{"compound": "Ti2Pd2InGa", "space_group": "#187", "method": "mBEEF", "mean density of states in a window of roughly ±0.4 eV centred on EF [states/eV per atom]": 0.684}
{"compound": "Sc2AlSi2", "space_group": "#71", "system": "neutral V_Al defect, 40-atom simulation cell", "method": "v2-sregTM", "mean density of states in a window of roughly ±0.4 eV centred on EF [states/eV per atom]": 0.500}
{"compound": "Sc4Hf3ZrN8", "space_group": "#166", "system": "P_N defect (next to 2 Hf, 3 Sc and 1 Zr), 1/16 substitution", "method": "r²SCAN+SOC", "mean density of states in a window of roughly ±0.4 eV centred on EF [states/eV per atom]": 0.231}
{"compound": "CoPt3Ni2Al6", "space_group": "C2/m", "system": "Ge substituting for Al (next to 2 Co, 2 Ni and 4 Pt), 1 in 12", "method": "DFT-HSE06", "remark": "not the ground state", "mean density of states in a window of roughly ±0.4 eV centred on EF [states/eV per atom]": 0.248, "near-EF spin polarization [%]": -0.85, "M_tot per cell [μ_B]": 3.53, "maximum site-projected spin moment [μ_B]": 1.753}
{"compound": "NbW4S8Se2", "space_group": "#8", "method": "GFN1-xTB (tight binding)", "mean density of states in a window of roughly ±0.4 eV centred on EF [states/eV per atom]": 0.390}
{"compound": "Ti3O4", "space_group": "#139", "method": "N12", "mean density of states in a window of roughly ±0.4 eV centred on EF [states/eV per atom]": 0.411}
{"compound": "Au14AgAl", "space_group": "#123", "method": "vdW-DF", "mean density of states in a window of roughly ±0.4 eV centred on EF [states/eV per atom]": 0.289}
{"compound": "Nb2CrMn", "space_group": "#123", "system": "neutral V_Mn defect, 32-atom simulation cell", "method": "DFT-r2SCAN", "mean density of states in a window of roughly ±0.4 eV centred on EF [states/eV per atom]": 0.788}
{"compound": "Ca4MgAg", "space_group": "#123", "system": "Cd_Ag defect, 1/4 substitution", "method": "DFT-r2SCAN", "mean density of states in a window of roughly ±0.4 eV centred on EF [states/eV per atom]": 0.856}
{"compound": "CsTi5Se8", "space_group": "#12", "system": "Bi_Se defect (site 3 of 4), 1/16 substitution", "method": "DFT-r2SCAN", "mean density of states in a window of roughly ±0.4 eV centred on EF [states/eV per atom]": 0.616}
{"compound": "Sr14CaMg", "space_group": "#123", "system": "neutral V_Sr defect (site 4 of 5), 32-atom simulation cell", "method": "mBEEF", "mean density of states in a window of roughly ±0.4 eV centred on EF [states/eV per atom]": 1.173}
{"compound": "Pd2InGa", "space_group": "#194", "system": "Sn_In defect, 1/8 substitution", "method": "r²SCAN+D3(BJ)-ATM", "mean density of states in a window of roughly ±0.4 eV centred on EF [states/eV per atom]": 0.268}
{"compound": "hexagonal Ta2N", "space_group": "#162", "method": "BEEF-vdW", "mean density of states in a window of roughly ±0.4 eV centred on EF [states/eV per atom]": 0.378}
{"compound": "SrAl12", "space_group": "#12", "system": "Ga_Al defect (site 3 of 3), 1/24 substitution", "method": "BEEF-vdW", "mean density of states in a window of roughly ±0.4 eV centred on EF [states/eV per atom]": 0.417}
{"compound": "MgZn4", "space_group": "#12", "system": "neutral V_Mg defect, 30-atom simulation cell", "method": "DFT-HSE06", "mean density of states in a window of roughly ±0.4 eV centred on EF [states/eV per atom]": 0.284}
{"compound": "YPt2Zn", "space_group": "#123", "method": "HISS", "mean density of states in a window of roughly ±0.4 eV centred on EF [states/eV per atom]": 0.180}